Computed values

Compound & Symmetry & System & Functional & Result \\
\hline
ordered Sc₀.₅Al₀.₅N & R3m & +3% biaxial strain parallel to (0001), zero out-of-plane strain & r²SCAN & average distance from each atom to its closest neighbor 1.979 angstrom; minimum distance from N to its nearest neighbors 1.904 angstrom; first-shell N bond distance (max.) 2.162 angstrom \\
V₂Os intermetallic & P3̄m1 & - & HISS+SOC & electronic density of states near the Fermi level (within about 0.2 eV) 0.277 states/eV per atom \\
barium scandium tantalum oxide Ba₂ScTaO₆ & P4/mmm & - & WC & formation enthalpy -3.26 eV/atom \\
ZrNi₂Cd₃ intermetallic & P6/mmm & - & GGA-PBEsol & electronic density of states near the Fermi level (within about 0.2 eV) 0.777 states/eV per atom; Voigt–Reuss–Hill shear modulus 39.90 GPa; Hill Young's modulus EH 107.9 GPa; elastic constant C11 164.5 GPa; elastic constant C12 110.9 GPa; elastic constant C13 86.98 GPa \\
BaSrLa₄Zn₂O₁₀ & I422 & - & r²SCAN & hole effective mass (harmonic mean over directions) 1.065 mₑ; maximum zone-centre vibrational frequency of the computational cell 633.1 cm⁻¹; ΔH_mix relative to BaLa₂ZnO₅ (I4/mcm) and SrLa₂ZnO₅ (I4/mcm) 0.702 meV atom⁻¹ \\
sodium tin hydride NaSnH & P2₁/m & - & GGA-PBEsol & Voigt–Reuss–Hill shear modulus 12.52 GPa; Hill Young's modulus EH 31.26 GPa; Hill-averaged Poisson ratio 0.249; isotropic aggregate VP 3.137 km s⁻¹; S-wave velocity of the polycrystalline material 1.814 km s⁻¹; Debye temperature derived from elastic moduli 218.1 K \\
calcium gold germanide CaAuGe & P6₃/mmc & cell parameters taken from CaPtGe & HISS+SOC & theoretical electronic band gap 0.00 eV \\
Mg₂TaIn intermetallic & P4/mmm & cell parameters taken from Mg₂HfIn & SOGGA11 & electronic density of states near the Fermi level (within about 0.2 eV) 0.483 states/eV per atom; mean carrier speed at the Fermi energy 4.477 10⁵ m/s \\